Calculated properties

According to r²SCAN+rVV10//rev-vdW-DF2, the splitting of adsorbed C2 into 2 adsorbed carbon atoms on the (110) surface of molybdenum (remark: the same calculation in rev-vdW-DF2 missed its lab check) has an activation barrier from the adsorbed reactant of 1.82 eV.

At the r²SCAN+rVV10//rev-vdW-DF2 level, the surface reaction CHOH_ads → HCO_ads + H_ads on single-crystal Rh(111) (remark: the same calculation in rev-vdW-DF2 missed its lab check; the slab's lower magnetic state isn't used) shows an activation barrier from the adsorbed reactant of 0.60 eV.

According to rev-vdW-DF2, surface decomposition of AlH(CH3)F* to AlH(CH3)* + F* on the Al termination of RuAl(100) (remark: this method missed its lab check) has an activation barrier from the adsorbed reactant of 1.05 eV and an energy of the transition state relative to the gas-phase reactant of -1.30 eV.

According to rev-vdW-DF2, the TiSi2(131) surface step SiH3I(ad) → SiH2I(ad) + H(ad) (Strukturbericht C54, Si/Ti-terminated, cell edges a < b < c) (remark: this method missed its lab check; it probably has a faster way to split) has an activation barrier from the adsorbed reactant of 0.02 eV and an energy of the transition state relative to the gas-phase reactant of -1.74 eV.